Simulation summary

monoclinic Sc5HfN5 (C2/m, monoclinic), nitrogen interstitial migration, path: the easiest that leads in all three directions by r2SCAN on a learned potential's paths => activation energy for migration in all three dimensions 7.91 eV
Li3Sr2NbN4 (Pnnm), (001) surface, ending in 2 Li (out of Li2SrN2) over SrN2 (out of Li2SrN2) and Li2Sr2Nb2N4, from the bulk band edges by HSE06 => ionization potential 3.28 eV
trigonal PtAuIn2 (P-3m1, trigonal), (10-10) face, In-terminated, with PtAu beneath by r2SCAN => surface energy 0.79 J/m2
trigonal Ge2As2Te5 (P-3m1, trigonal), (0001) face, Te-terminated, with As beneath, from the bulk band edges by r2SCAN+rVV10 => CBM depth below vacuum 4.31 eV